(110) CoPd2Ni surface (space group #25), 4.3 Å film / SevenNet-l3i5 (machine-learned potential) / surface energy 1.32 J/m2
(010) ordered CoSi0.25Ge0.75 surface (space group #8), 5.5 Å film / PBEsol / surface energy 1.96 J/m2
In2O3 (indium sesquioxide) (space group #12), (100) slab, 17.4 Å film / PW91 (remark: doubtful: it includes the strain energy of another functional's geometry) / surface energy 0.74 J/m2
(010) MoMn surface (space group #65), 4.2 Å film / PET-OMat-S (machine-learned potential) / surface energy 2.58 J/m2
(11-20) Cd2Zn3S3Se2 surface (space group #160), 6.0 Å film / MACE-MPA-0+D3(BJ) (machine-learned potential) / surface energy 0.55 J/m2
(11-20) ordered Ba0.5Ca0.5F2 surface (space group #166), 6.2 Å film / PBEsol / surface energy 0.43 J/m2
(11-20) Ga2AlAs3 surface (space group #156), 8.1 Å film / PBE+D3(BJ) (remark: doubtful: it includes the strain energy of another functional's geometry) / surface energy 0.83 J/m2
(010) ordered Sr0.25Ca0.75O surface (space group #12), 5.2 Å film / PBE+D3 (remark: doubtful: it includes the strain energy of another functional's geometry) / surface energy 1.80 J/m2